Computed values

formula, space group, case, functional, remark, result
AgAlGaPt3, Pmc21, -, HSE06, doubtful: it includes the strain energy of another functional's geometry, ΔHf -0.7 eV per atom
ordered Sn0.5Ge0.25Si0.25O2, Imm2, "(010) surface plane, film thickness 9.7 Å", r2SCAN, -, ionisation energy 7.4 eV
Cu3S2Tl, C2/m, "(110) surface plane, film thickness 10.9 Å", HSE06, -, ionisation energy 5.1 eV
Au2Nb3, I4/mmm, "Ge-on-Au substitution, 1 out of 10", r2SCAN, -, substitution energy 0.3 eV
CN4V2W3, P3m1, "neutral N-site vacancy (site 3 of 4), simulation box of 40 atoms", BEEF-vdW, -, average DOS within approximately ±0.4 eV of the Fermi level 0.286 states/eV per atom
C24Mg15Na, Cm, -, optB86b-vdW, "doubtful: the moment doesn't fit the electron count, so bands are partly filled on this k-mesh", calculated largest energy gap near the Fermi level 1.502 eV; calculated E_gap (HOMO-LUMO) 0.000 eV
Sr2Bi2O7, Imma, -, HSE06, -, calculated largest energy gap near the Fermi level 1.800 eV; calculated E_gap (HOMO-LUMO) 1.800 eV
AgBa2IrN, P4/mmm, "neutral N-site vacancy, pure-element reservoirs, 30-atom supercell", HSE06, doubtful: it includes the strain energy of another functional's geometry, formation energy 3.7 eV